{"formula": "bixbyite In2O3", "sg": "Ia-3", "case": "point defect Cl_O, charge +1, C1 symmetry, atom: the defect's Cl, with 4 In and 4 O as neighbours", "xc": "RPBE at r2SCAN's lattice", "Einstein frequency along the stiffest axis (all other atoms fixed) [cm^-1]": 375}
{"formula": "4H-SiC", "sg": "P63mc", "case": "B on Si's site next to Ga on Si's site, 4H polytype, charge 0, C1 symmetry, atom: the defect's B, with 3 C as neighbours", "xc": "DFT (r2SCAN)", "Einstein frequency along the stiffest axis (all other atoms fixed) [cm^-1]": 711, "second-highest vibrational wavenumber from the single-atom partial Hessian (all other atoms frozen) [cm^-1]": 656, "ν̃_E (softest axis, all other atoms fixed) [cm^-1]": 419}
{"formula": "zinc-blende GaP", "sg": "F-43m", "case": "Mg on Ga's site next to O on P's site, charge -1, Cs symmetry, atom: the defect's Mg, with 1 O and 3 P as neighbours", "xc": "DFT (r2SCAN)", "Einstein frequency along the stiffest axis (all other atoms fixed) [cm^-1]": 341, "second-highest vibrational wavenumber from the single-atom partial Hessian (all other atoms frozen) [cm^-1]": 266, "ν̃_E (softest axis, all other atoms fixed) [cm^-1]": 247}
{"formula": "C", "sg": "Fd-3m", "case": "Sn_C–N_C, charge 0, Cs symmetry, atom: the defect's N, with 2 C and 1 Sn as neighbours", "xc": "DFT (r2SCAN)", "Einstein frequency along the stiffest axis (all other atoms fixed) [cm^-1]": 1072, "second-highest vibrational wavenumber from the single-atom partial Hessian (all other atoms frozen) [cm^-1]": 1036, "ν̃_E (softest axis, all other atoms fixed) [cm^-1]": 677}
{"formula": "wurtzite GaN", "case": "point defect Na_Ga, charge -1, Cs but nearly C3v symmetry, atom: the defect's Na, with 4 N as neighbours", "xc": "DFT (r2SCAN)", "remark": "a nearby empty level may soften the modes too much", "Einstein frequency along the stiffest axis (all other atoms fixed) [cm^-1]": 320, "second-highest vibrational wavenumber from the single-atom partial Hessian (all other atoms frozen) [cm^-1]": 307, "ν̃_E (softest axis, all other atoms fixed) [cm^-1]": 292}
{"formula": "diamond cubic Si", "sg": "Fd-3m", "case": "Te_Si–S_Si, charge 0, C3v symmetry, atom: the defect's S, with 3 Si as neighbours", "xc": "HSE06 at r2SCAN's lattice", "Einstein frequency along the stiffest axis (all other atoms fixed, 64-site supercell, single k-point) [cm^-1]": 278}